DFT results

r2SCAN predicts that ZnO [P42/mnm] (remark: doubtful: it includes the strain energy of another functional's geometry) has an energy relative to the zinc blende structure of 22.66 meV/atom.